Calculated properties

With LDA, we obtain for YAgSe2 [P-421m, no. 113] a hole eff. mass (directional harmonic avg.) of 0.481 m_e.
Calculations on Mg6TiO8 [Fm-3m, no. 225] with LDA+U yield a mean atomic volume of 10 Å3/atom.
With PBEsol+DMFT, we obtain for CuSeO3 [P-1] (at 6 GPa) (remark: not the ground state) a largest long-lived d-shell local moment in the paramagnetic state of 0.918 μB and a largest unscreened (instantaneous) d-shell local moment of 0.969 μB.
Calculations on beta-Ge3N4 [P63/m] (+3.6% shear strain between [1-100] and [11-20]) with r²SCAN yield a strain energy of 3.899 meV per atom and a shear stress of 2.827 GPa.
With GGA-PBEsol, we obtain for Si2GeC [C2/m] a mean atomic volume of 15 Å3/atom.
Calculations on Sr2IrAuC [P4/mmm, no. 123] with GGA-PBEsol yield a DOS near EF (about ±0.2 eV) of 0.345 states/eV per atom, a polycrystalline shear modulus in the Voigt-Reuss-Hill approximation of 37.46 GPa, a VRH Young's modulus of 96.43 GPa, an elastic stiffness constant C11 of 121.3 GPa, an elastic stiffness constant C12 of 24.62 GPa and an elastic stiffness constant C13 of 21.46 GPa.
Calculations on CaAgCuSi2 [I-4m2] (at 1.5 GPa) with LDA yield a computed bandgap energy of 0.0 eV.
Calculations on La2Ni2GeAs [P-6m2, no. 187] with GGA-PBEsol yield an elastic stiffness constant C33 of 130.2 GPa, an elastic stiffness constant C44 of 46.02 GPa, an isotropically averaged Drude plasma energy of 2.797 eV, an unscreened plasma energy in the basal plane of 3.339 eV, a free-carrier plasma energy in the c direction of 1.081 eV and a (ρλ)_avg over directions of 23.10 10⁻¹⁶ Ω m².